{"compound": "a single Nb adatom on bare NiSi(010), in the setting Pnma, whose b is the shortest axis", "method": "r²SCAN+rVV10", "remark": "this method missed its lab check on metal adatoms; the adatom is only metastable, as it can enter the surface; the thin slab distorts; the surface is metastable, as it has a lower form", "E_b of the adatom relative to the free atom (negative = bound) [eV]": -6.540}
{"compound": "aniline adsorbed on chlorinated α-Al2O3(0001), with 5.1 terminal Cl and 5.1 bridging OH per nm²", "system": "coverage 0.73 per nm², intact", "method": "rev-vdW-DF2//r²SCAN+rVV10", "remark": "not checked against measurements; distant slab atoms move, so it may depend on the cell's size; at best metastable, as a reacted form is lower in r2SCAN+rVV10", "E_ads (negative for stable adsorption) [eV]": -0.74}
{"compound": "PSG with a 1:8 P:Si atomic ratio (modeled as Si32P4O74)", "system": "one NO molecule, at one cell's bottleneck, in a ring of 6 Si, 2 P and 8 O atoms, centred 1.5 Å from the nearest atom of the undisturbed glass, closest contact N to O 2.16 Å", "method": "r²SCAN on r²SCAN+rVV10 geometries", "remark": "not checked against measurements; the glass is a bond-switching model; the search can miss sites where the gas takes an electron or reacts", "E_TS − E_gas for permeation (TS: highest point of the easiest path through the glass, gas: free-gas reference state) [eV]": 1.05, "migration energy E_m (deepest site to the peak of the lowest-barrier path across the glass) [eV]": 1.14}
{"compound": "the reaction MoHCp(CO)3* → MoHCp(CO)2* + CO* on Mo(110) precovered with 11.4 O per nm²", "system": "1.75 nm² cell", "method": "harmonic transition-state theory on rev-vdW-DF2", "remark": "this method missed its lab check on clean surfaces' barriers; a bond is so stretched that an adsorbate may be little more than its pieces; it may split as it lands; the layer has a lower arrangement that the search missed; may be too fast, as any rise to the separated fragments isn't counted", "log10(k_f/s⁻¹) at 200 °C": 7.5, "log10(k_f/s⁻¹) at 300 °C": 8.4, "log10(k_f/s⁻¹) at 400 °C": 9.0}
{"compound": "wurtzite zinc(II) oxide", "system": "In-vacancy pair (In_Zn–Va_Zn), in its lowest form at each charge", "method": "HSE", "remark": "not checked against measurements", "ε(+1/0) − E_VBM at ΔV/V = -1.5% (hydrostatic) [eV]": 0.436, "ε(+1/0) − E_VBM at ΔV/V = +1.5% (hydrostatic) [eV]": 0.528, "(+1/0) charge transition level above the VBM at -2% biaxial strain in the (001) plane [eV]": 0.422, "(+1/0) charge transition level above the VBM at +2% biaxial strain in the (001) plane [eV]": 0.547, "CTL (+1/0) from the valence band edge at -1% strain, [100] uniaxial loading, most favourable orientation [eV]": 0.455, "CTL (+1/0) from the valence band edge at +1% strain, [100] uniaxial loading, most favourable orientation [eV]": 0.475}
{"compound": "V_O–N complex near the a-HfO2/a-SiO2 interface", "system": "5.5 Å into the amorphous HfO2 from interface 1", "method": "TASK", "remark": "one site in one model; shallow levels aren't counted; the passivant doesn't stay bonded at the defect; the defect moves or rebonds away from this site; includes a wider rearrangement of the stack; a more oxidized form may be more stable", "lowest-formation-energy charge state with the Fermi level at the valence band edge of amorphous HfO2 [e]": 5, "equilibrium charge state at E_F = E_C in a-HfO2 [e]": -1}
{"compound": "a-Al2O3/a-InGaZnO4 stack", "system": "Zn atom (bonded to 3 O at 1.85 to 1.99 Å; 3.9 Å from the defect's centre; 0.4 Å into the amorphous InGaZnO4 from the interface) at N on O's site with added H (charge +6; 3.7 Å into the amorphous InGaZnO4 from the interface) in a stack", "method": "HSE", "remark": "one small model of the interface; includes a wider rearrangement of the stack; an unsure alignment; atoms move off their sites", "zinc partial atomic charge (IAO scheme, ground state) [e]": 1.53}
{"compound": "S/Ge(100), coverage 12.5 S nm⁻², adsorbed on the clean p(2×2) buckled-dimer reconstruction", "system": "reaction S(g) → S(surface), 1.28 nm² cell", "method": "RPBE//r²SCAN+rVV10", "remark": "r2SCAN+rVV10 missed its lab check on metals; a rebuilt layer, which a real surface needn't reach", "average ΔE of reaction over the coverage range from zero to the present coverage [eV]": -3.49}
{"compound": "clean, dimerized Si0.5Ge0.5(100) with p(2x2) dimer buckling", "system": "O atom (in O3Ru; bonded to Ru, and to Si of the surface) of reacted RuO4 (split into ORu (on Ge and Si), 2 × O (on Ge and Si) and O (on Si)), coverage 0.82 per nm²", "method": "HSE06 ΔSCF on r²SCAN+rVV10 geometries", "remark": "not checked against measurements; one random arrangement of the alloy; other products may be lower", "ΔBE(O 1s) vs. O bonded to Ru in RuO4(g) [eV]": -5.51}
{"compound": "gas-phase dissociation CrO2(OH)(OiPr) → CrO2(OH) + OiPr", "method": "ωB97M-V//ωB97X-D3(BJ)", "remark": "not checked against measurements; the double hybrid and the other functionals disagree", "energy required to break the bond at T = 0 K [eV]": 2.88}
{"compound": "deposition reaction W(CO)6 + 3 O2 → W + 6 CO2 (solid W, all other species gaseous)", "method": "r²SCAN+rVV10//rev-vdW-DF2", "remark": "this method missed its lab check, putting depositions too far uphill", "reaction energy from total electronic energies [eV]": -14.29, "Gibbs free energy of reaction at 200 °C and 1 bar partial pressure of each gas [eV]": -14.98, "Gibbs free energy of reaction at 300 °C and 1 bar partial pressure of each gas [eV]": -15.14, "Gibbs free energy of reaction at 400 °C and 1 bar partial pressure of each gas [eV]": -15.31}
{"compound": "clean C54-TiSi2(001) slab", "system": "F atom (bonded to Ti of the surface; one of 3 alike) of reacted SF4 (split into S (on Si and Ti), 3 × F (on Ti) and F (on Si and Ti)), coverage 0.64 per nm²", "method": "RPBE ΔSCF on r²SCAN+rVV10 geometries", "remark": "its lab check passed, but had no case like this; the thin slab distorts; the surface is metastable, as it has a lower form; other products may be lower", "F 1s BE (vs. E_F, one-point calibration to experiment) [eV]": 683.67}
{"compound": "non-crystalline In–Ga–Zn oxide with [In]:[Ga]:[Zn] = 2:1:2", "system": "O atom (bonded to 3 In and 1 Zn; 3.82 Å from the defect) at interstitial H (charge +1; as a hydroxyl; nearest metals Zn at 2.4 Å, Zn at 2.4 Å, In at 2.5 Å, In at 2.6 Å and Ga at 2.7 Å)", "method": "LAK on r²SCAN geometries", "remark": "such values missed their lab check; a learned potential made the glass", "¹⁷O quadrupolar coupling constant C_Q [MHz]": -1.68}
{"compound": "HfZrO4 (HZO)", "space_group": "Pc", "system": "La-Ta pair (La_Zr–Ta_Hf), polar orthorhombic phase, Hf and Zr in alternate (001) planes, charge -1, spin 1/2, about C1 symmetry, nucleus: O with 1 Hf at 2.07 Å, 2 Zr at 2.19 to 2.20 Å and 1 Ta at 2.30 Å, 2.3 Å from the atom with the most spin", "method": "r²SCAN on HSE06 geometries", "N↑ − N↓ in the atom's Voronoi cell [electrons]": 0.033}
{"compound": "non-crystalline In–Ga–Zn oxide with [In]:[Ga]:[Zn] = 1:1:4", "system": "Zn atom (neighbours O at 1.85, 1.86 and 2.01 Å; nearest metal Zn at 2.86 Å; 2.15 Å from the defect) at an O vacancy (charge +2; the missing O was bonded to 1 In and 3 Zn; nearest metals Zn at 1.8 Å, Zn at 2.0 Å, Zn at 2.2 Å, In at 2.4 Å and Ga at 3.5 Å)", "method": "r²SCAN", "remark": "not checked against measurements; a learned potential made the glass; without the cell's charged background, about 0.2 eV higher per unit of positive charge; with the core hole its sign may differ", "initial-state Zn 1s core-level binding energy shift relative to the Zn average in the defect-free film [eV]": 0.94, "initial-state Zn 1s core-level binding energy shift relative to the same atom in the defect-free structure [eV]": 1.30}
{"compound": "hexagonal La2O3", "space_group": "P-3m1", "system": "N on O's site next to Si on La's site, charge 0, at a 4-fold site of O, C1 but nearly Cs symmetry, local vibrational mode: the highest of 5, mainly a stretch of Si-N", "method": "RPBE at r²SCAN's lattice", "remark": "its lab check passed, but had no case like this", "harmonic frequency ω [cm⁻¹]": 848}
{"compound": "bare AlN(10-10)", "system": "ordered monolayer of the carboxylic acid C12H24O3 (R-COOH → RCOO* + H*, R = 11-hydroxyundecyl, H* on a surface anion), 3.24 molecules per nm², 1 per cell", "method": "rev-vdW-DF2", "remark": "this kind of calculation missed its lab check", "monolayer thickness (top atom of the uncoated surface to top atom of the molecules, excluding H) [Å]": 11.0}
{"compound": "polar orthorhombic (Pca21) Hf0.5Zr0.5O2 with Mg on 3.12% of the cation sites and Ta on 6.25% of the cation sites", "system": "stress-free, one quasi-random Zr15Hf14Ta2MgO64 cell", "method": "r²SCAN", "average clamped static dielectric constant": 24.2, "static dielectric constant for E ∥ a (long axis), clamped cell": 20.9, "static dielectric constant along b at fixed strain": 26.4, "static dielectric constant parallel to the polarization axis c at constant strain": 25.3}
{"compound": "monoclinic hafnium dioxide", "space_group": "P21/c", "system": "Mg-Sc pair (Mg_Hf–Sc_Hf), charge -1, atom: O with 1 O at 1.50 Å, 1 Mg at 2.05 Å and 1 Hf at 2.20 Å, 2.1 Å from the defect", "method": "PBEsol ΔSCF on r²SCAN geometries", "remark": "such values missed their lab check; less sure, as charge may have moved towards the hole", "O 1s binding energy shift with respect to the corresponding site in the pristine bulk [eV]": 1.78, "ΔE_B(O 1s) relative to the perfect-crystal O site average [eV]": 1.54}
{"compound": "α-cristobalite SiO2(101) surface with 4.9 single silanol groups/nm²", "system": "reaction O-W(NtBu)2(NMe2)* + H2O2 → O-W(NtBu)2(OOH)* + HNMe2 (co-reactant's ligand exchange; following O-H* + W(NtBu)2(NMe2)2 → O-W(NtBu)2(NMe2)* + HNMe2; the grafted W is bonded to one O of the surface), 1.63 nm² cell", "method": "transition-state theory on rev-vdW-DF2//r²SCAN+rVV10", "remark": "r2SCAN+rVV10 missed its lab check on barriers; the products lie above the transition state", "log_10 k(300 °C) for barrier crossing by the adsorbed reactant (k in s⁻¹)": 7.9, "log_10 k(400 °C) for barrier crossing by the adsorbed reactant (k in s⁻¹)": 8.5}
{"compound": "dissociation of adsorbed Si3H8 into adsorbed SiH3SiH2SiH2 and H on Cl-covered, Si-terminated tetragonal WSi2(112) (8.0 Cl nm⁻²)", "system": "1.24 nm² cell", "method": "RPBE//rev-vdW-DF2", "remark": "the layer has a lower arrangement that the search missed; the surface itself rearranges; counts from the reactant's rearranged layer; the top may be too high, as its layer is in a higher form than the reactant's; may include a further rebuilding of the surface; it binds differently on the clean surface", "transition-state energy relative to that on the clean surface, both referenced to the gas phase [eV]": 1.16}
{"compound": "zinc-blende aluminum arsenide", "space_group": "F-43m", "system": "substitutional Cr on the Al site, in its lowest form at each charge", "method": "HSE", "remark": "not checked against measurements", "V_rel (q = 0) [Å³]": 1.4, "min. slope of formation energy vs. (001) biaxial tensile strain across orientational variants of the defect, charge 0 [meV/%]": -42, "largest (most positive or least negative) strain derivative of the formation energy among defect orientations, (001) biaxial tension, q = 0 [meV/%]": 11, "rate of change of the formation energy with uniaxial-stress tensile strain along [110], q = 0, lowest value over orientations [meV/%]": -53, "strain derivative of the defect formation energy for uniaxial stress along [110] (tensile strain positive), charge state 0, maximum over defect orientations [meV/%]": 12}
{"compound": "CHOH adsorbed on (211)-oriented iridium after prior adsorption of 1.6 C₅H₅ groups per nm²", "system": "1.82 nm² cell", "method": "optB88-vdW//rev-vdW-DF2", "remark": "the same calculation in rev-vdW-DF2 missed its lab check on clean surfaces", "E_form (ref. CH4(g), H2O(g), H2(g)) [eV]": 0.45}
{"compound": "4H-silicon carbide", "system": "C-F pair (C_Si–F_C), 4H polytype, charge -3, on the Si site with 4 C at 1.89 to 1.90 Å, atom: F with 1 C at 1.42 Å, part of the defect", "method": "PBEsol ΔSCF on r²SCAN geometries", "remark": "such values missed their lab check, which had only other elements", "F 1s binding energy minus that of fluorine substituting for carbon in charge state +1 [eV]": -3.94}
{"compound": "ZnF2(110)", "system": "reaction Zn(THF)* + 2 F* → Zn vacancy + ZnF2(THF)(g) at a top Zn atom (originally bonded to 5 F), 1.65 nm² cell", "method": "r²SCAN+rVV10", "remark": "not checked against measurements", "E_des(etch product) [eV]": 4.66}
{"compound": "non-crystalline In–Ga–Zn oxide with [In]:[Ga]:[Zn] = 3:2:1", "system": "In atom (bonded to 5 O; 3.55 Å from the defect) at an O vacancy (charge +2; the missing O was bonded to 1 In and 2 Ga; nearest metals Ga at 1.7 Å, In at 2.3 Å, Ga at 2.9 Å, Ga at 3.0 Å and In at 3.5 Å)", "method": "r²SCAN", "remark": "such values missed their lab check, which had only other elements; a learned potential made the glass", "¹¹⁵In NQCC (C_Q) [MHz]": -299, "EFG tensor asymmetry": 0.18}
{"compound": "cleavage of hydrogen from surface-bound CH2OH, with HCHO and H both staying adsorbed, on Ni2Al3(10-11) terminated by aluminum", "method": "r²SCAN+rVV10//rev-vdW-DF2", "remark": "not checked against measurements", "Δ_rE for separately adsorbed species [eV]": -0.81}
{"compound": "amorphous ternary oxide containing indium and gallium in a mole ratio of 1 to 2", "system": "O atom (neighbours Ga at 1.85 Å (which has 4 O), Ga at 1.89 Å (5 O), Ga at 1.94 Å (5 O); 2.37 Å from the defect) at an O vacancy with one H 4.3 Å away (charge +1; as H on metal; the missing O was bonded to 1 In and 2 Ga; the metals nearest to the vacant site are Ga at 1.9 Å, In at 2.0 Å, Ga at 2.3 Å, In at 2.9 Å and Ga at 3.5 Å)", "method": "r²SCAN", "remark": "such values missed their lab check; a learned potential made the glass", "¹⁷O quadrupolar coupling constant C_Q [MHz]": 5.61, "EFG tensor asymmetry": 0.37}
{"compound": "(V_O + F) near the interface of polar-oriented Al0.25Ga0.75N with overlying SiO2", "system": "1.0 Å into the amorphous SiO2 from interface 1, the metal face, (0001), of Al0.25Ga0.75N against SiO2", "method": "TASK", "remark": "one site in one model; a metastable level in HSE06; the same calculation in HSE06 missed its lab check", "thermodynamic charge-state transition energy (+1/0) from the valence band top of Al0.25Ga0.75N [eV]": 3.23, "thermodynamic charge-state transition energy (0/-1) from the valence band top of Al0.25Ga0.75N [eV]": 3.17}
{"compound": "gas-phase abstraction Ru(cod)(CO)3 + CH3 → Ru(cyclo[CH2CH2CHCHCH2CHCHCH])(CO)3 + CH4", "system": "cod: 1,5-cyclooctadiene", "method": "PW6B95-D3(BJ)//ωB97X-D3(BJ)", "remark": "the same calculation in ωB97M-V missed its lab check on activation energies", "activation enthalpy at 298 K relative to the separated reactants on the doublet surface [kJ mol⁻¹]": 20.0}
{"compound": "loss of one H atom from adsorbed SiH2F2 to the Rh(211) surface, leaving SiHF2* and H*", "method": "rev-vdW-DF2", "remark": "this method missed its lab check; it probably has a faster way to split; no saddle, as the path falls straight to the products; a reactant or product has no intact minimum; further bonds break past the saddle", "E_max(proposed path) − E(gas-phase reactant) [eV]": -1.89}
{"compound": "Ru(0001) + 1/4 ML O (hcp hollows, 2×2)", "system": "band of the in-plane vibration of H bonded to three Ru (the lower in wavenumber of 2 such; one mode per cell) at the reacting site after the step Pt(MeCp)Me3 → C9H15Pt* + H* (Pt(MeCp)Me3 dissociates at a C-H bond of the ring's methyl), 1.0 nm² cell", "method": "rev-vdW-DF2", "remark": "such values missed their lab check in r2SCAN+rVV10; the product may have lower forms", "harmonic frequency ω [cm⁻¹]": 701}